Within r2SCAN with semicore states, an In atom (bonded to 6 O at 2.13 to 2.52 Å) in amorphous InGaZnO4 (a-InGaZnO4) (defect-free, melt-quenched sample 1) (remark: such values missed their lab check, which had only other elements; a learned potential made the glass) is found to have a C_Q (e²qQ/h) of ¹¹⁵In of 191 MHz.